DFT results

| Compound | Case | Method | Remark | Result |
|---|---|---|---|---|
| gaseous Si(OMe)3(Me-amd) | name: (N,N'-dimethylacetamidinato)trimethoxysilane | ωB97M-V//ωB97X-D3(BJ) | the ion is at best metastable | C 2p share of the extra electron's orbital in the relaxed anion 44 %; N 2p share of the extra electron's orbital in the relaxed anion 26 %; H 1s share of the extra electron's orbital in the relaxed anion 10 %; C 2s share of the extra electron's orbital in the relaxed anion 6 %; Si 3p share of the extra electron's orbital in the relaxed anion 4 %; share of the extra electron's orbital in the relaxed anion that lies outside the free atoms' occupied shells 8 % |
| gaseous Si(OMe)3(acac) | name: (acetylacetonato)trimethoxysilane | ωB97M-V//ωB97X-D3(BJ) | - | C 2p share of the extra electron's orbital in the relaxed anion 66 %; O 2p share of the extra electron's orbital in the relaxed anion 21 %; H 1s share of the extra electron's orbital in the relaxed anion 9 %; share of the extra electron's orbital in the relaxed anion that lies outside the free atoms' occupied shells 4 %; root-mean-square radius of the extra electron's orbital in the relaxed anion 2.0 Å |